Computed values

| Formula | Space group | System | Theory | Remark | Result |
|---|---|---|---|---|---|
| gas-phase electron-impact dissociative ionization CHFClI + e⁻ → Cl⁺ + CHFI + 2e⁻ | - | - | PBE0-D3(BJ)//ωB97X-D3(BJ) | - | thermodynamic energy threshold E_thr at 0 K 16.33 eV |
| reaction cyclo[CH2CH2CH2CH2CH]* → cyclo[CH2CH2CH2CHCH]* + H* on TiN(100) | - | - | non-spin-polarized r²SCAN+rVV10//rev-vdW-DF2 in VASP | the same calculation in rev-vdW-DF2 missed its lab check; these minima needn't be the lowest | ETS − E_min, with min the local minimum just before the transition state 1.161 eV; reverse reaction barrier, Eb,rev, from the minimum reached by downhill relaxation from the TS to the product side 0.535 eV |
| gamma-TiCu | P4/nmm | (101) top surface, current in that plane and perpendicular to [010], single crystal with fully diffuse surfaces | r²SCAN + a Boltzmann size-effect model | not checked against measurements; its bulk resistivity comes from a calculation that missed its lab check | ρ_film (5 nm, 295 K) 39.9 μΩ-cm; ρ_film (10 nm, 295 K) 31.6 μΩ-cm; ρ_film (20 nm, 295 K) 27.6 μΩ-cm |
| amorphous multicomponent oxide with In, Ga and Zn cations in a mole ratio of 1:1:4 | - | O atom (bonded to 4 Zn at 1.93 to 2.13 Å), defect-free quenched configuration #2 | r²SCAN with semicore states | such values missed their lab check; a learned potential made the glass | ¹⁷O quadrupole coupling constant (C_Q) -2.11 MHz |
| amorphous In-Ga-Zn oxide (In:Ga:Zn = 5:1:3) | - | O atom (bonded to 1 In, 1 Ga and 1 Zn at 1.87 to 2.18 Å), defect-free, quenched sample 2 | LAK on r²SCAN geometries | such values missed their lab check; a learned potential made the glass | ¹⁷O quadrupole coupling constant (C_Q) 3.42 MHz |
| PZT 50/50 | R3m, No. 160 | hafnium incorporated on the lead sublattice (HfPb), site 3a, first coordination shell 9 × O, average site–O distance 2.77 Å | r²SCAN | a lower state may be missing; the spin is unsure | unpaired electron count at charge +2 0.0; unpaired electron count at charge +1 1 |
| 4H-SiC | P63mc | interstitial Ir, in its lowest form at each charge | HSE06 | not checked against measurements | ε(+1/0) − E_VBM at ΔV/V = -1.5% (hydrostatic) 1.820 eV; ε(+1/0) − E_VBM at ΔV/V = +1.5% (hydrostatic) 1.809 eV; defect level E(+1/0) − Ev, (001) biaxial strain of +2% 1.567 eV; ε(+1/0) − E_VBM for the lowest-energy orientation under [100] uniaxial stress at -1% strain 1.734 eV; ε(+1/0) − E_VBM for the lowest-energy orientation under [100] uniaxial stress at +1% strain 1.720 eV |
| titanium trialuminide | I4/mmm, No. 139 | neutral missing aluminum atom (VAl), most stable Al vacancy, Al chemical potential set to that of the pure element | RPBE on rescaled r²SCAN geometries | not checked against measurements | formation energy E_f 2.29 eV |
| monoclinic hafnium oxide | P2₁/c, No. 14 | oxygen–oxygen complex (Oᵢ–Oᵢ), charge -2, C1 symmetry, local vibrational mode: the only one, mainly a stretch of O-O | RPBE at r²SCAN's lattice | its lab check passed, but had no case like this | harmonic wavenumber 911 cm^-1 |
| H/Si(110) (H-capped everywhere but the reacting site) | - | band of the antisymmetric Si-H stretch of SiH3 bonded to Si (2 modes per cell) at the reacting site before the step Si2H5* → SiH* + SiH4(g) (at two bonded surface atoms (Si-Si2H5 and Si-H)), lateral cell size 1.3 nm² | PBEsol | not checked against measurements | IIR per cell (E ⊥ surface) 25 km/mol |
| InGaZnO₄ (space group R3m) doped with 3.1×10²¹ cm⁻³ Hf on 25% of the In sites | - | crystal with separate Ga and Zn layers, neutral dopants in a periodic supercell, undoped r2SCAN lattice parameters, without SOC | r²SCAN | the same calculation in HSE06 missed its lab check | optical effective mass along the c axis (undoped host, rigid bands, same electron concentration) 1.01 mₑ; optical effective mass perpendicular to the c axis (undoped host, rigid bands, same electron concentration) 0.561 mₑ |
| substrate-free Hf₀.₅Zr₀.₅O₂ film with a thickness of 8 cation layers, cut parallel to the (011) plane of the polar Pca21 crystal | - | polar axis: c, ordering: alternate Hf and Zr planes, adsorbate loading per face: 2 H₂O per 37 Å² | one-shot HSE06 on r²SCAN+rVV10 orbitals and geometries | not checked against measurements; it may have no barrier to the lower form; sensitive to the arrangement of H; only metastable; the k-mesh can miss a band edge | ionization energy (IE) of the surface toward which the polarization points 4.92 eV; IP on the negative side of the polarization 7.07 eV; electron affinity (EA) on the face with positive polarisation charge 0.68 eV; E_vac − E_CBM at the negative polar face 2.82 eV; calculated band gap (counting any surface states) 4.24 eV |
| B1 magnesium oxide | - | gold incorporated on the magnesium sublattice (AuMg), global-minimum configuration found for each charge state | r²SCAN | the spin is unsure; not checked against measurements | charge-state +1 relaxation volume, Fermi level pinned to the valence band edge 8.0 Å³; relaxation volume of the defect with charge +1, electron chemical potential at the CBM 17.8 Å³ |
| Ru(0001), with a quarter layer of O in hcp hollows (2×2) | - | surface Ru atom (bonded to 9 Ru, and to Cl of the adsorbate; 1.2 Å below the adsorbate-free surface's top heavy atom; one of 2 alike) beside reacted SiH2Cl2 (split into ClHSi (on O and Ru), H (on Ru) and Cl (on Ru)), coverage 0.99 per nm² | r²SCAN ΔSCF on r²SCAN+rVV10 geometries | its lab check passed, but had no case like this; other products may be lower | Ru 3d5/2 XPS peak position on a Fermi-referenced binding-energy scale calibrated with one measured line 279.68 eV; ΔEB(Ru 3d5/2) relative to the substrate line -0.31 eV; initial-state part of BE(Ru 3d5/2) − BE(substrate Ru 3d5/2) -0.25 eV; final-state (screening) contribution to the Ru 3d5/2 binding energy shift from the substrate line -0.06 eV |
| Ni₂MgP | Pnma, No. 62 | r2SCAN-optimized geometry, lattice parameters a > b > c | PBEsol + Boltzmann transport with a constant mean free path | not checked against measurements | orbital contribution to the transverse MR ratio (3-axis avg., B·λ = 100 T·nm) 4.1 %; orbital contribution to the transverse MR ratio (3-axis avg., B·λ = 1000 T·nm) 87 %; longitudinal Lorentz-force magnetoresistance Δρ/ρ0 (three-axis mean, B × mean free path = 100 T nm) 1.7 %; longitudinal Lorentz-force magnetoresistance Δρ/ρ0 (three-axis mean, B × mean free path = 1000 T nm) 26 % |
| AlBr₃* → AlBr₂* + Br* on W(110) | - | - | RPBE//rev-vdW-DF2 | - | transition-state energy referenced to the vapour-phase reactant -1.49 eV |
| the reaction cyclo[CH(SiH)CHCHCHCH]* → (Cp)* + SiH* on Si-terminated MnP-type RhSi(011) (axes b < a < c) | - | - | optB88-vdW//rev-vdW-DF2 | not checked against measurements | ΔEr (each adsorbed species calculated separately) 0.46 eV |
| an isolated pair of neutral Br and Hf atoms | - | lowest electronic state found, relative to the separate atoms | scalar-relativistic MP2 | not checked against measurements | energy relative to the separated atoms at R = 0.35 Å 8642.6 eV; energy relative to the separated atoms at R = 0.6 Å 1565.6 eV; energy relative to the separated atoms at R = 0.7 Å 866.9 eV; energy relative to the separated atoms at R = 0.8 Å 513.5 eV; energy relative to the separated atoms at R = 0.9 Å 318.1 eV; energy relative to the separated atoms at R = 1 Å 201.6 eV |
| amorphous In-Ga-Zn oxide (In:Ga:Zn = 2:2:1) | - | O atom (bonded to 1 In, 1 Ga and 1 Zn; 3.25 Å from the defect) at interstitial H (charge -1; as a hydroxyl; nearest metals In at 2.6 Å, In at 2.6 Å, In at 2.7 Å, Ga at 2.8 Å and In at 2.8 Å) | r²SCAN | not checked against measurements; a learned potential made the glass; it may ionize in a larger cell; metals trap two of the electrons, and in HSE06 such forms are almost never as stable as charge +1; without the cell's charged background, about 0.2 eV higher per unit of positive charge; with the core hole its sign may differ | initial-state O 1s core-level binding energy shift relative to the O average in the defect-free film 0.35 eV; O 1s binding energy shift without final-state effects, relative to the same atom in the absence of the defect 0.11 eV |
| first transition state in the aqueous oxidation of the Si-Ge bond of Si(GeH3)(OH)2-GeH3 (a cluster model of SiGe) by HO2⁻ | - | 3 further explicit waters, etchant at 1 mol/L, multistep oxidation; at this point: Si-O forms | ωB97M-V/SMD//B3LYP-D4 | - | Si-Ge Wiberg bond order (bond to the leaving group) 0.90; q_IAO(central Si) 1.17 e; leaving Ge atom charge (IAO) 0.16 e; Wiberg bond index of the forming Si–O bond 0.18 |
| S at the Mo(110)/α-quartz SiO₂(0001) coincidence interface with O-terminated SiO₂ | - | one solute per 1.19 nm² of interface, lattice-matched at 17:6 surface cells with a 4.7° twist, mismatch strain of -0.9% and -4.3% taken up by SiO₂ | r²SCAN | not checked against measurements; an idealized interface, with no sites tried inside the SiO2; the partner has distorted; the conductor would break within itself first; the fracture surfaces are metastable; the bare oxygen-rich face may have a lower form | surface segregation energy E_seg^surf relative to substitution in bulk Mo, solute on the Mo fracture surface (negative if bound) -4.91 eV |
| MoCl₅-adsorbed hydroxylated m-ZrO₂ (1̄11) surface, 4.5 bridging OH groups/nm² | - | molecularly adsorbed at 0.75 per nm² | HSE06-D3//r²SCAN+rVV10 | not checked against measurements; a bond of the surface opens | energy of adsorption, negative when adsorption is favorable -3.70 eV |
| a-SiO₂ (4.1 OH/nm²) | - | reaction O-H* + MoCp2H2 → O-MoH(C5H5)2* + H2 (MoCp2H2 = bis(cyclopentadienyl)dihydridomolybdenum), lateral cell area: 1.45 nm² | r²SCAN+rVV10 | this method missed its lab check on barriers; a higher saddle may lie on the way; one patch of a glass that a learned potential made; the reference surface relaxed to a lower form; the slab has a lower form; the surface rearranged as it relaxed | energy of the transition state with respect to the separated reactants 0.21 eV |
| amorphous multicomponent oxide with In, Ga and Zn cations in a mole ratio of 3:1:2 | - | O atom (bonded to 4 In; 3.64 Å from the defect) at interstitial H (charge +1; as a hydroxyl; nearest metals In at 2.4 Å, In at 2.6 Å, In at 2.8 Å, In at 2.9 Å and In at 3.4 Å) | LAK on r²SCAN geometries | such values missed their lab check; a learned potential made the glass | ¹⁷O quadrupole coupling constant (C_Q) -2.32 MHz |
| germanium | Fd3̄m, No. 227 | Ge-site Ga at the (111) ISF, q = 0, incl. its charge carrier as under heavy doping, this site minus the bulk site | HSE06 on r²SCAN geometries (VASP) | not checked against measurements; the cell has little or no gap | segregation energy in a hexagonally stacked layer 0.4 Å from the fault centre -0.046 eV; segregation energy in a hexagonally stacked layer 2.9 Å from the fault centre -0.042 eV |
| splitting of adsorbed SiHBr₂ into adsorbed SiBr₂ and one hydrogen adatom on the silicon-terminated (101̄1) plane of hexagonal MoSi₂ | - | - | rev-vdW-DF2 | not checked against measurements; the surface itself rearranges | ΔEr (each adsorbed species calculated separately) -0.60 eV |
| Ni2Si | Pnma | interstitial Ni | PBEsol + defect scattering theory | not checked against measurements; a host atom left its site as it relaxed; may depend on the cell's size; another form has nearly the same energy | Tr(Δρ0)/(3c) (c → 0) 33.1 μΩ cm per at.% |
| gas-phase reaction Ti(MeCp)(NH2)3 → Ti(MeCp)(NH2)2 + NH2 | - | - | a collision-limit estimate on CCSD(T)//PBE0-D3(BJ) | not checked against measurements | log10 k∞ (s⁻¹), upper bound, 200 °C -17.2; log10 k∞ (s⁻¹), upper bound, 300 °C -11.0; log10 k∞ (s⁻¹), upper bound, 400 °C -6.7 |
| CH₃N(CH₂)CHCH(CH₃)O(ads) on NiSi₂(111) with Si termination | - | - | optB88-vdW//rev-vdW-DF2 | the same calculation in rev-vdW-DF2 missed its lab check | E_f (vs. CH₄(g), NH₃(g), H₂O(g), H₂(g)) 3.39 eV |
| gas-phase dissociative electron attachment e⁻ + CoEt(CO)3 → Co(CO)3⁻ + C2H5 | - | - | PBE0-D3(BJ)//ωB97X-D3(BJ) | not checked against measurements; the double hybrid and the other functionals disagree | thermodynamic energy threshold E_thr at 0 K 0.12 eV |
| Ta(NH₂)F₄* → TaF₄* + NH₂* on the N-terminated ε-TaN(101̄1) surface | - | - | rev-vdW-DF2 | this method missed its lab check; an earlier saddle may be higher | barrier height from the adsorbed reactant to the transition state 0.57 eV |
| lanthanum interstitial in hydrogenated silicon nitride glass (SiN:H), 20 at.% hydrogen | - | average of the lowest-energy sites of the cells | DD-PBE0 on r²SCAN geometries | not checked against measurements; the glass is a bond-switching model; the guest binds to a flaw of the glass in some cells | charge-state transition level (3+/+) referenced to the VBM 2.01 eV |